Simulation summary

Off-center Si_Ca in calcium disilicide (CaSi$_2$) (R-3m, rhombohedral) was studied in DFT (r2SCAN), where its ΔV$_{rel}$, 192-site supercell equals -6.9 Å3, its shortest defect–Si distance equals 2.56 angstrom, its displacement of the Si defect atom from its site center equals 0.69 angstrom and its Q$_{Bader}$(Si), defect atom equals 0.07 e.

Within DFT (r2SCAN), titanium disilicide (TiSi$_2$) (Fddd, orthorhombic) (C54 phase, b < a < c, (001)[110] shear, all other stress components relaxed) is found to have a lowest phonon frequency at 21% shear strain (small-supercell wavevectors, translational modes excluded, negative if imaginary) of 4.41 THz.

the thermal ALD recipe for CoSi on CoSi(100) (Co/Si termination, pulse 1: CpCo(CO)2, pulse 2: SiCl$_4$, pulse 3: H$_2$) (doses: 10 Pa for 2 s then 100 Pa for 10 s then 100 Pa for 10 s, with 5 s purges) was studied in a mean-field microkinetic model on rev-vdW-DF2 (worse than guessing on published processes) (remark: this model missed its lab check; growth from the precursor alone may be false; the model has no sink for the precursor's carbon, so any that stays limits growth; no growth of CoSi, with solid SiC favoured; that may be false, as this functional puts deposition too far uphill; not yet steady), where its net Co atom uptake per ALD cycle at 200 °C equals 0.00 atoms/nm² and its net Si atom uptake per ALD cycle at 200 °C equals 0.00 atoms/nm².

Within CCSD(T)//PBE0-D3(BJ), the gas-phase reaction Sb(vinyl)3 → SbH(vinyl)2 + C2H2 (remark: not checked against measurements) is found to have a ΔrH(298 K) of 155.0 kJ mol⁻¹.